## Pb2Sn6Se7S in Cm, -1% biaxial strain in the (010) plane
r²SCAN+rVV10 results
unit-cell parameter a: 12.56 angstrom
cell parameter along the b axis: 8.520 angstrom
cell parameter along the c axis: 8.538 angstrom
density ρ: 6.681 g/cm³
average nearest-neighbour interatomic distance: 2.720 angstrom
smallest first-neighbour distance of selenium: 2.672 angstrom

## GeSiC in Ima2, No. 46, at a pressure of 1.5 GPa
HSE06 results
volume: 13.3 Å^3/atom

## B8P6SbAs in Amm2, -1.2% uniaxial strain along [001]
r²SCAN results
volume: 12.5 Å^3/atom

## TaRhPtZn in I-4m2, No. 119
r²SCAN results
calculated energy gap: 0.00 eV

## Li2InGaSSe3 in P1, No. 1
PBEsol results
electron effective mass m*: 0.24 m₀

## CsTlCu2I4 in I222, No. 23
PET-MAD-S 1.6+D3(BJ) (machine-learned potential) results
formation enthalpy: -0.81 eV atom⁻¹

## Hf3Co2Ni2Si5 in Pmm2, No. 25
BEEF-vdW results
volume: 15.5 Å^3/atom

## UNi4Al in F-43m, +3% biaxial strain in the (001) plane, other dimensions held
PBEsol results
lowest ω_opt(Γ) (< 0 if imaginary): -47.67 1/cm